At the r2SCAN + Kubo-Greenwood on PBEsol geometries level, antisite disorder in Ni3Al (space group Pm-3m) (long-range order parameter 0.74, where 1 is ordered and 0 random, begun with parallel moments, atoms at rest, averaged over directions) (remark: not checked against measurements; the extrapolation to zero broadening is over 20% unsure; spin-orbit coupling, which is left out, would probably raise it; functionals differ widely on it; any ferromagnetism of this host is weak, and may not be real; this functional tends to overestimate metals' moments) shows a spin-up residual resistivity (spin parallel to the initial moments) of 69 uOhm cm and a spin-down residual resistivity (spin antiparallel to the initial moments) of 240 uOhm cm.
At the LDA + Kubo-Greenwood on PBEsol geometries level, the amorphous phase of Ni72Al18N10 (melt-quenched, collinear FM starting moments, without lattice vibrations) (remark: the same calculation in PBEsol missed its lab check on glasses; a learned potential made the glass) shows a spin-resolved residual resistivity, spin parallel to the initial moments of 250 uOhm cm and a spin-resolved residual resistivity, spin antiparallel to the initial moments of 250 uOhm cm.
According to LDA + Kubo-Greenwood on PBEsol geometries, antisite disorder in VSi2 (space group P6222) (long-range order parameter 0.50, where 1 is ordered and 0 random, begun with parallel moments, atoms at rest, averaged over directions) (remark: not checked against measurements; the host has few or slow carriers, so it may be off severalfold; the lattice partly rebuilt itself on relaxing; a cell changed shape, which a film might not allow) has a spin-up residual resistivity (spin parallel to the initial moments) of 390 uOhm cm and a spin-down residual resistivity (spin antiparallel to the initial moments) of 390 uOhm cm.
According to LDA + Kubo-Greenwood on PBEsol geometries, chemical (antisite) disorder in cubic OsSi (osmium monosilicide) (space group Pm-3m) (chemical long-range order 0.75 (1 ordered, 0 random), started with aligned moments, static atoms, averaged over all directions) (remark: not checked against measurements; the true value may be far higher, owing to localization; run without spin, though such a defect may be magnetic; spin-orbit coupling, which is left out, would probably raise it; the lattice partly rebuilt itself on relaxing; relaxed without spin) has a spin-up residual resistivity (spin parallel to the initial moments) of 570 uOhm cm and a spin-down residual resistivity (spin antiparallel to the initial moments) of 570 uOhm cm.
According to LDA + Kubo-Greenwood on PBEsol geometries, randomly distributed Ti vacancies in hexagonal Ti5Si3 (pentatitanium trisilicide) (space group P63/mcm) (10% Ti-site defects, equivalent to 6.2 in every 100 lattice sites, spins initialized ferromagnetically, lattice vibrations neglected, direction-averaged) (remark: the host has few or slow carriers, so it may be off severalfold; relaxed without spin) has a spin-up residual resistivity (spin parallel to the initial moments) of 490 uOhm cm and a spin-down residual resistivity (spin antiparallel to the initial moments) of 490 uOhm cm.